We ran r²SCAN ΔSCF on r²SCAN+rVV10 geometries on a surface Zn atom (bonded to 3 O, and to N of the adsorbate; 1.6 Å below the adsorbate-free surface's top heavy atom) beside reacted ZrCp(NMe2)3 (split into C9H17N2Zr (on O and Zn) and C2H6N (on Ga)) on bare amorphous InGaZnO4 (coverage 0.86 per nm²) (remark: its lab check passed, but had no case like this; one small patch, and a learned potential made the glass; other products may be lower) and found that its Zn 2p3/2 binding energy shift relative to the substrate peak is -0.08 eV, its initial-state contribution to the substrate-referenced zinc 2p3/2 binding-energy shift is 0.04 eV and its screening component of the substrate-referenced zinc 2p3/2 binding-energy shift is -0.12 eV.
When Nb on C's site in C in Fd-3m (charge -1, 2 unpaired electrons, no free-carrier scattering) is calculated with PBEsol (partly with r²SCAN force constants) + T-matrix and Boltzmann transport (remark: the same calculation in r2SCAN missed its lab check on dopants that give free carriers; leaves out scattering by the defect's spin or reorientation; from a small supercell, whose images affect the defect strongly), the critical defect density n<sub>c</sub> for a 10% loss of lattice thermal conductivity (LTC) at 300 K is 1.4e+18 cm⁻³ and the critical defect density n<sub>c</sub> for a 50% loss of lattice thermal conductivity (LTC) at 300 K is 1.8e+19 cm⁻³.
When amorphous Si<sub>4</sub>O<sub>5</sub>N<sub>2</sub> with one added Mo atom (in charge state +1, mean value across supercells) is calculated with DD-PBE0 on r²SCAN geometries (remark: not checked against measurements; a learned potential made the glass; a saddle is unconfirmed; an electronic state is unsure), the migration barrier over 10 Å from the lowest-energy site is 2.33 eV.
We ran CCSD(T)//ωB97X-D3(BJ) on the gas-phase dissociative ionization e⁻ + SiF3(NHMe) → SiF3 + NHMe⁺ (rearranged) + 2 e⁻ (remark: not checked against measurements) and found that its thermochemical threshold at 0 K is 10.81 eV.
We ran r²SCAN-D4/SMD//B3LYP-D4 on the aqueous cleavage of the Si-O bond of Si(OSiH3)2(SiH3)-OSiH3 (a cluster model of silicon's native oxide) by water (associative reaction in pure water with 3 more waters included explicitly) (remark: this method missed its lab check; in ωB97M-V/SMD it lies below a neighboring minimum, so is no barrier from that side) and found that its Gibbs free energy of TS2 (Si–O bond cleavage with H transfer) relative to the separated reactants at 25 °C is 63.8 kJ mol⁻¹.
When AlH<sub>3</sub>F(a) → AlH<sub>3</sub>(a) + F(a) on the Al-terminated (100) face of RuAl is calculated with harmonic transition-state theory on r²SCAN+rVV10//rev-vdW-DF2 (remark: the same calculation in rev-vdW-DF2 missed its lab check on barriers), the log10 k<sub>fwd</sub> (s⁻¹) at 200 °C is 2.6, the log10 k<sub>fwd</sub> (s⁻¹) at 300 °C is 4.5, the log10 k<sub>fwd</sub> (s⁻¹) at 400 °C is 5.9 and the log10 of the backward rate constant in site⁻¹ s⁻¹ at 300 °C and unit coverages is 9.5.
We ran r²SCAN+rVV10//rev-vdW-DF2 on layer of P adatoms on the (211) surface of Rh (surface cell area 1.07 nm²) (remark: the slab's lower magnetic state isn't used) and found that its ΔE<sub>f</sub> per adsorbate at 0.9 nm^-2 vs. PH<sub>3</sub>(g) and H<sub>2</sub>(g), mean is -3.16 eV, its ΔE<sub>f</sub> per adsorbate at 3.7 nm^-2 vs. PH<sub>3</sub>(g) and H<sub>2</sub>(g), mean is -2.97 eV, its ΔE<sub>f</sub> per adsorbate at 5.6 nm^-2 vs. PH<sub>3</sub>(g) and H<sub>2</sub>(g), mean is -2.75 eV, its ΔE<sub>f</sub> per adsorbate at 7.5 nm^-2 vs. PH<sub>3</sub>(g) and H<sub>2</sub>(g), mean is -2.49 eV, its ΔE<sub>f</sub> per adsorbate at 9.4 nm^-2 vs. PH<sub>3</sub>(g) and H<sub>2</sub>(g), mean is -2.19 eV and its ΔE<sub>f</sub> per adsorbate at 11.2 nm^-2 vs. PH<sub>3</sub>(g) and H<sub>2</sub>(g), mean is -1.91 eV.
When C<sub>2</sub>H<sub>5</sub>* + O* -> C<sub>2</sub>H<sub>4</sub>* + OH* on Ru (10-15) is calculated with optB88-vdW//rev-vdW-DF2 (remark: the same calculation in rev-vdW-DF2 missed its lab check), the E<sub>act</sub> vs. separately adsorbed reactants is 1.37 eV.
We ran rev-vdW-DF2 on the conversion of NH<sub>3</sub>* and F* into NH<sub>2</sub>* and HF* over the silicon-terminated (10-11) facet of hexagonal MoSi<sub>2</sub> (remark: not checked against measurements) and found that its surface reaction energy ΔE, each adsorbate in its own cell is 0.70 eV.
When the gas-phase reaction AlCl2(OH) → AlCl(OH) + Cl is calculated with PBE0-D3(BJ), the R(Al-Cl_LG) in the reactant, LG = leaving group is 2.078 Å, the sum of Wiberg-Mayer bond orders to the leaving ligand is 0.94, the relaxed force constant of the bond that breaks is 272 N/m, the net charge on the dissociating ligand in the undissociated reactant from Bader analysis is -0.81 e and the electronic dissociation energy to frozen fragments is 483 kJ mol⁻¹.
When a Si vacancy near the interface of SiO2 on Si(110) (2.9 Å into the Si from interface 1, at a site bonded to 4 Si) is calculated with r2SCAN (remark: one site in one model; shallow levels aren't counted), the most stable defect charge state with the Fermi energy at the top of the silicon valence band is 0.00 e and the stable defect charge at the n-type limit of the Si gap (E<sub>F</sub> = E<sub>CBM</sub>) is -1 e.
We ran harmonic transition-state theory on optB88-vdW//rev-vdW-DF2 on the dissociation of adsorbed CH<sub>3</sub>CH into adsorbed CH<sub>2</sub>CH and H on the Ni/Si-terminated NiSi(111) surface (remark: the same calculation in rev-vdW-DF2 missed its lab check on barriers) and found that its log10 k<sub>fwd</sub> (s⁻¹) at 200 °C is -1.3, its log10 k<sub>fwd</sub> (s⁻¹) at 300 °C is 1.1, its log10 k<sub>fwd</sub> (s⁻¹) at 400 °C is 2.8 and its log10 of the backward rate constant in site⁻¹ s⁻¹ at 300 °C and unit coverages is -4.6.
When an O atom (bonded to 2 In and 2 Zn; to 3 In and 2 Zn without the defect; 2.88 Å from the defect) at an O vacancy (charge 0; the missing O was bonded to 1 In and 3 Zn; nearest metals Zn at 1.7 Å, Zn at 1.9 Å, In at 2.2 Å, Zn at 2.4 Å and Zn at 3.1 Å) in non-crystalline In-Zn oxide of metal composition In:Zn = 1:3 is calculated with r2SCAN (remark: not checked against measurements; a learned potential made the glass; it may ionize in a larger cell; with the core hole its sign may differ), the ΔE<sub>B</sub>(O 1s, initial state) with respect to the pristine-film O average is 0.39 eV and the initial-state contribution to the O 1s binding energy shift, referenced to the same atom with no defect present is 0.24 eV.
We ran r2SCAN on F bound to a monovacancy in platinum in Fm-3m, #225 (F adjacent to 12 Pt) (remark: not checked against measurements; run without spin, though r2SCAN would give the crystal moments) and found that its binding energy of interstitial fluorine to the vacancy excluding ZPE (positive for attraction) is 2.61 eV and its ZPE-corrected binding energy of interstitial fluorine to the vacancy (positive for attraction) is 2.65 eV.
When wurtzite AlN co-doped with 12.5% Mg and 12.5% Hf on the cation sublattice, with the dopants restricted to every other basal plane (relaxed lattice, Al<sub>36</sub>Mg<sub>6</sub>Hf<sub>6</sub>N<sub>48</sub> simulation cell) is calculated with LDA, the longitudinal acoustic velocity along c (open circuit) is 8.34 km/s.
We ran ωB97M-V//ωB97X-D3(BJ) on the fragmentation of gaseous AlF(OH)<sub>2</sub> into AlF(OH) and OH⁻ upon electron capture (remark: not checked against measurements) and found that its thermochemical threshold at 0 K is 3.82 eV.